Simulation summary

HF2⁻-induced splitting of GeF3-OGe(OH)3 (GeO2 model cluster) at its Ge–O bond under aqueous conditions, 3 further explicit waters, etchant at 1 mol/L, an alternative to the lowest path found, associative path | PBE0-D3(BJ)/SMD//B3LYP-D4 (remark: this method missed its lab check; rough, as a constrained structure stands in for a saddle) | Gibbs energy barrier at 25 °C (largest rise from the reactants or any minimum reached first): 47.5 kJ/mol
the aqueous cleavage of the Si-O bond of SiF3-OAs(OH)2 (a cluster model of arsenic-doped oxide) by OH⁻, 3 further explicit waters, etchant at 1 mol/L, an alternative to the lowest path found, associative path | ωB97M-V/SMD//B3LYP-D4 (remark: this method missed its lab check) | Gibbs energy barrier at 25 °C (largest rise from the reactants or any minimum reached first): 66.7 kJ/mol
Si–N bond cleavage by aqueous HF2⁻ in the silicon nitride cluster model Si(NH2)3-NHSi(OH)3, 3 further explicit waters, etchant at 1 mol/L, associative path | ωB97M-V/C-PCM//B3LYP-D4 (remark: this method missed its lab check; probably overstates the barrier, as another protonated group would leave first; ωB97M-V's Si-N barriers are far below those from measured etch rates) | Gibbs energy barrier at 25 °C (largest rise from the reactants or any minimum reached first): 50.8 kJ/mol | log10 of the Eyring rate per bond in s⁻¹ (25 °C, 1 mol/L of etchant): 3.9
OH⁻-induced splitting of Al(OH)2(H2O)-NHAl(OH)2(H2O) (AlN model cluster) at its Al–N bond under aqueous conditions, 3 further explicit waters, etchant at 1 mol/L, hydrolysis | ωB97M-V/C-PCM//B3LYP-D4 (remark: this method missed its lab check; the metal has fewer neighbors than in many solids, so may react far more easily than its film; the metal may hold too few waters; ωB97M-V's barriers on metals are below measured ones; forms with a further bridge, which can be much lower, were left out) | Gibbs energy barrier at 25 °C (largest rise from the reactants or any minimum reached first): 38.7 kJ/mol | log10 of the Eyring rate per bond in s⁻¹ (25 °C, 1 mol/L of etchant): 6.0
hydrolytic Si–N scission mediated by aqueous H3PO4 in a Si(NH2)2(OH)-NH2 cluster representing silicon nitride, 3 further explicit waters, etchant at 1 mol/L, an alternative to the lowest path found, associative path | LC-ωPBE-D3(BJ)/SMD//B3LYP-D4 (remark: this method missed its lab check; ωB97M-V's Si-N barriers are far below those from measured etch rates) | Gibbs energy barrier at 25 °C (largest rise from the reactants or any minimum reached first): 39.6 kJ/mol
aqueous cleavage of the B-O bond of [B(OH)2(OOH)-OH]⁻ by H2O2 (keeping its O-O bond), 3 further explicit waters, etchant at 1 mol/L, an alternative to the lowest path found, dissociative path | ωB97M-V/C-PCM//B3LYP-D4 (remark: this method missed its lab check) | Gibbs energy barrier at 25 °C (largest rise from the reactants or any minimum reached first): 54.6 kJ/mol
cleavage of the Si–H bond in Si(SiH3)2(OH)-H (Si cluster model) by aqueous HF2⁻, 3 further explicit waters, etchant at 1 mol/L, associative path | DLPNO-CCSD(T)/CBS//B3LYP-D4 plus ωB97M-V/SMD solvation (remark: this method missed its lab check) | Gibbs energy barrier at 25 °C (largest rise from the reactants or any minimum reached first): 58.5 kJ/mol | log10 of the Eyring rate per bond in s⁻¹ (25 °C, 1 mol/L of etchant): 2.5
oxidation of the SiGe model compound Ge(SiH3)(OH)2–H at the Ge–H bond with HO2⁻ in aqueous solution, 3 further explicit waters, etchant at 1 mol/L, an alternative to the lowest path found, multistep oxidation | ωB97M-V/SMD//B3LYP-D4 (remark: this method missed its lab check; probably too high, as this functional overestimates saddles with a long O-O bond; ωB97M-V's barriers for Ge and SiGe are far above those from measured etch rates) | Gibbs energy barrier at 25 °C (largest rise from the reactants or any minimum reached first): 104.1 kJ/mol